First-principles data

PBEsol on r²SCAN geometries run on RuSi (ruthenium monosilicide) (space group Pm-3m, cubic), Ta dissolved, rich limits from the elemental reference phases or the onset of spontaneous vacancy formation, neglecting secondary compound phases (remark: the same calculation in r2SCAN missed its lab check; this route is in doubt) finished: Ru-rich equilibrium activation enthalpy of diffusion via V_Ru, with its most stable site as the zero of energy = 6.02 eV, equilibrium activation energy Q for diffusion via Ru vacancies in the Si-rich limit, measured from its lowest-energy site = 4.00 eV
optB86b-vdW on r²SCAN geometries run on RuAl (space group Pm-3m), dissolved Ga, rich limits set by the pure elements or spontaneous vacancies, ignoring other compounds (remark: the same calculation in r2SCAN missed its lab check; this route is in doubt) finished: Ru-rich equilibrium activation enthalpy of diffusion via V_Ru, with its most stable site as the zero of energy = 4.81 eV, equilibrium activation energy Q for diffusion via Al vacancies in the Ru-rich limit, measured from its lowest-energy site = 5.34 eV, equilibrium activation energy Q for diffusion via Ru vacancies in the Al-rich limit, measured from its lowest-energy site = 2.54 eV, Al-rich equilibrium activation enthalpy of diffusion via V_Al, with its most stable site as the zero of energy = 8.10 eV